Calculated properties

- Ti3Bi [Cmcm]: DFT (r2SCAN) largest local moment 0.79 μB, magnetisation μ0M 0.00 T, absolute value of the spin polarization at EF 0.00 %, energy by which FM order is favored over the best competing order -31 meV per magnetic atom
- CeV2O5 [Pbam]: hybrid DFT (HSE06) calculated minimum direct band gap 1.38 eV
- L21 Co2FeGe: Meep, on r²SCAN extinction ratio of the wire-grid polariser at a wavelength of 365 nm 30.2 dB, transmission of the wire grid at 365 nm 66 %
- X2-scandium monosilicate, temperature: 300: hybrid DFT (HSE06) largest principal value of the lattice thermal conductivity tensor at 300 K (HSE06, phonon BTE) 3.49 W/m-K, Tr(κL)/3 of the isotope-pure crystal at 300 K from the phonon Boltzmann equation with HSE06 3.09 W/m-K, Γ_4ph/Γ_total of heat-carrying modes (300 K, BTE, HSE06) 12.8 %, Λ50 at 300 K (phonon BTE, HSE06) 17.0 nm, BTE-calculated a-axis lattice thermal conductivity κL at T = 300 K at the HSE06 level 3.49 W/m-K, BTE-calculated LTC along the b axis at 300 K using HSE06 2.85 W/m-K; vs lab value: thermal conductivity 7.5 W/(m K) (monoclinic C2/c, single crystal, 303 K, undoped)
- ZrVO4(010) slab [C2/c]: DFT (r2SCAN) surface energy σ 0.9 J m⁻²
- Cu2ZnSiSeS3 [Cm]: DFT (r2SCAN) high-frequency dielectric constant ε∞ (r2SCAN) 7.11
- Sr4Zn3Si5(10-12) slab [P6_3/mmc]: DFT (r2SCAN) surface energy σ 1.0 J m⁻²
- La4Ga6O15 [Ima2]: DFT (r2SCAN) piezoelectric d coefficient for hydrostatic loading 1.0 pC/N, minimum principal piezoelectric strain coefficient for a field along the polar axis -0.54 pC/N, max. piezoelectric shear coefficient d_shear 25.8 pC/N, largest squared coupling factor of the thickness-shear mode 9.3 %
- HfPt4Zn3 [Pmma]: r²SCAN, harmonic RMS displacement of Zn along one axis at 298 K (r2SCAN) 0.087 Å
- IrCuAl2 [Cmme]: linear response in r²SCAN e-ph coupling parameter λ from the r²SCAN meta-GGA 0.20
- Th2Pd(112) slab [I4/mcm]: DFT (r2SCAN) surface energy σ 1.3 J m⁻²
- Ca2VO3 [P-3m1]: r²SCAN+U (remark: without scattering by spins) lattice thermal conductivity along the a axis at 300 K from the Boltzmann transport equation with r2SCAN+U 26.75 W/m-K, b-axis κL at 300 K from the phonon BTE with r2SCAN+U 26.75 W/m-K, phonon thermal conductivity in the c direction at 300 K from the BTE with r2SCAN+U force constants 24.15 W/m-K, largest principal value of the r2SCAN+U BTE lattice thermal conductivity tensor at 300 K 26.75 W/m-K, average κL at 300 K without isotope scattering (r2SCAN+U, phonon BTE) 26.75 W/m-K
- BaSr2OsO6(O2) [P2/m]: DFT (r2SCAN) G 45 GPa, Young modulus 115 GPa
- Sc3Pd5 [Cmcm]: DFT (r2SCAN) ρ 8.20 g/cm³, energy above the lowest-energy combination of other phases -5 meV/atom, E_coh per atom 4.99 eV/atom, density of states at the Fermi energy 0.39 per eV per atom
- TaAs (tantalum monoarsenide) [I4_1md]: DFT (r2SCAN) hyperbolic bandwidth 0.00 eV, C*ab 2, CIE L* 74.1, colour coordinate a* 0.00, CIE 1976 colour parameter b* 2, solar absorptance of a flat surface 51 %
- RhSb2 [P-1]: r²SCAN+D4 total magnetic moment per atom 0.0 Bohr magnetons per atom
- Ag2CdSiTeSe3 [P1]: r²SCANh calculated band-gap energy 1.7 eV
- LaAgIn5 [P4/mmm]: isotropic Eliashberg theory in PBEsol superconducting Tc within the isotropic approximation to Eliashberg theory 0.6 K
- CuMg2GaS4 [Pmn2_1]: DD-RSH-CAM with spin-orbit coupling calculated DD-RSH-CAM direct–fundamental gap difference Eg,dir − Eg 0.00 eV
- PbSb2O6-type calcium metaantimonate [P-31m]: Boltzmann equation in r²SCAN off-diagonal share of the lattice thermal conductivity at 300 K from r2SCAN Boltzmann transport 1.65 %, κph anisotropy (most conductive over least conductive direction) at T = 300 K in r2SCAN 2.72, lattice thermal conductivity along the least conductive direction at 300 K (r2SCAN) 6.12 W/m-K, mean fractional phonon linewidth ⟨Γ/ω⟩ at T = 300 K from r²SCAN 0.9 %, orientation-averaged phonon thermal conductivity at 300 K from r²SCAN Boltzmann transport calculations 13.15 W/m-K
- ScZrOs2 [Fm-3m]: DFT (r2SCAN) width of the transparency window above the lowest plasmon 0.00 eV, hyperbolic bandwidth 0.00 eV, C*ab 6, CIE L* 78, colour coordinate a* -5, CIE 1976 colour parameter b* 2
- Y4P3 [R-3m]: DFT (r2SCAN) electrical resistivity due to phonon scattering at 300 K in the direction of highest conductivity (r²SCAN plus any spin-orbit coupling correction) 21.87 μΩ-cm
- Ag2HgGeTeSe3 [Cm]: r²SCANh total magnetic moment per atom 0.0 Bohr magnetons per atom
- BaNb4O10 [P1]: hybrid DFT (HSE06) calculated band-gap energy 0.6 eV
- TlTaTeO6 [P312]: hybrid DFT (HSE06) formation energy from the elements -1.7 eV/atom
- MAX-phase Ti2AlN: G0W0@r²SCAN τe at 2 eV (G₀W₀) 5.3 fs, inelastic mean free path of electrons at 2 eV from one-shot GW 1.4 nm, inelastic mean free path of electrons at 5 eV from one-shot GW 0.5 nm, G0W0 quasiparticle lifetime of holes 2 eV below the Fermi level 5.3 fs, inelastic mean free path (IMFP) of 2 eV holes from G₀W₀ 1.8 nm
- LaPd2Ga3 [P6/mmm]: DFT (r2SCAN) G 51 GPa, Young modulus 134 GPa
- mu-Nb6Fe7 [R-3m], (10-14) surface: DFT (r2SCAN) surface energy σ 2.7 J m⁻²
- HfSe [P-6m2]: r²SCAN+rVV10 signed spin polarisation of the current (majority +, minority −) 0.00 %, root mean square Fermi velocity 3.28 10⁵ m/s, minimum plasma frequency over all directions 0.86 eV, bulk resistivity times mean free path, ρ0λ 218.0 10⁻¹⁶ Ω m², best-axis resistivity scaling figure of merit ρ0 × λ 186.4 10⁻¹⁶ Ω m², ρ0λ along the worst transport axis 238.3 10⁻¹⁶ Ω m²
- Ba3Zn2As4 [C2/m]: r²SCAN+rVV10 calculated band-gap energy 0.0 eV
- SrSn3Se4 [Pm]: Boltzmann equation in r²SCAN r2SCAN BTE mode-averaged phonon linewidth normalized by frequency at 300 K 16.00 %
- Zn2Ge2AsP3 [C2]: hybrid DFT (HSE06) calculated band-gap energy 1.8 eV